Q: What does r²SCAN+U and HSE06 give for SrCa3V4O12 in Pm?
A: The strongest infrared line wavenumber is 223 cm⁻¹, the intensity of the strongest IR band is 5648 km/mol, the total infrared absorption intensity is 37816 km/mol and the highest polar LO phonon frequency is 834 cm⁻¹.

Q: What does PBEsol+U give for SrV3O7 in Pmmn (remark: without LO-TO splitting)?
A: The ω_max(Γ) is 1004 cm⁻¹.

Q: What does DFT (r2SCAN) give for Sr2ScPd7P3 in I-4m2?
A: The ρ(300 K) is 39.0 μΩ-cm.

Task: estimate the DFT (r2SCAN) result for TbPdSn in Pnma.
Answer: superconducting gap parameter Δ without local 4f moments 0.076 meV, London penetration depth in the absence of 4f moments 64 nm, ξ (no 4f moments) 970 nm, phonon-enhanced Sommerfeld coefficient 4.6 mJ/(K² mol of formula units), spin-summed Fermi-level DOS 0.44 per eV per atom and ħΩ_p 3.8 eV

Q: What does r²SCAN with spin–orbit coupling give for holes in GaAl2As3 in Cc?
A: The Seebeck coefficient at 600 K and a carrier concentration of 1e+18 cm⁻³ is 595 uV/K, the Seebeck coefficient at 600 K and a carrier concentration of 1e+19 cm⁻³ is 398 uV/K, the Seebeck coefficient at 600 K and a carrier concentration of 1e+20 cm⁻³ is 216 uV/K and the Seebeck coefficient at 600 K and a carrier concentration of 1e+21 cm⁻³ is 89 uV/K.

Q: What does DFT (r2SCAN) give for fluorite NpO2?
A: The E above hull is 0.0 meV/atom, the cohesive energy (E_coh) is 7.04 eV atom⁻¹, the volumetric mass density is 11.17 g/cm³ and the formation energy per atom including spin-orbit coupling is -3.683 eV atom⁻¹.
In experiments on it, the density is 11.1 g/cm³ (cubic, 298 K) and the formation enthalpy is -256.7 kcal/mol (298 K, oxygen bomb calorimetry).

Task: estimate the DFT (r2SCAN) result for KGeON in Pca21.
Answer: static relative permittivity 7.8

Task: estimate the DFT (r2SCAN) result for γ-Bi2MoO6.
Answer: highest polar LO phonon frequency 947 cm⁻¹

Q: What does DFT (r2SCAN) give for NaY(SO4)2 in P21/m?
A: The NN S–O separation is 1.45 Å, the NN Y–O separation is 2.27 Å and the NN Na–O separation is 2.29 Å.

Q: What does HSE06 with spin–orbit coupling give for electrons as charge carriers in Ag2IF·H2O in P2_1?
A: The maximum PF/τ at 300 K is 2.3 ×10¹⁰ W/(m K² s), the maximum PF/τ at 600 K is 6.5 ×10¹⁰ W/(m K² s) and the maximum PF/τ at 900 K is 12 ×10¹⁰ W/(m K² s).

Task: estimate the DFT (r2SCAN) result for Ca2MgPd2 in Immm.
Answer: ħΩ_p 5.1 eV, rms Fermi velocity √⟨v_F²⟩ 0.74 ×10⁶ m/s, spin-summed Fermi-level DOS 0.41 per eV per atom, λe-ph 0.17, λtr 0.17 and λtr-weighted median phonon energy 14 meV

Task: estimate the DFT (r2SCAN) result for YCuF6 in R-3 (at 300 K).
Answer: a-axis κph within one 100 nm crystallite 1.9 W/m·K, κL along b in a single 100 nm grain 1.9 W/m·K and c-axis κph within one 100 nm crystallite 2.7 W/m·K